Crystal	Space group	Case	Theory	Result
InAl5P2As4	P3m1	-1.5% equibiaxial strain in (0001)	DD-PBE0	theoretical E_g (direct) 1.779 eV; median optical transition energy 5.021 eV
ordered W0.5Mo0.5P1.25As0.75	Cm	external pressure of 3 GPa	r2SCAN meta-GGA	lattice parameter a 15.23 Å; b-axis lattice constant 3.195 Å; lattice constant c 10.16 Å; ρ_calc 8.453 g/cm3; avg. NN distance r_NN 2.320 Å; shortest center-to-vertex distance in the As coordination polyhedron 2.251 Å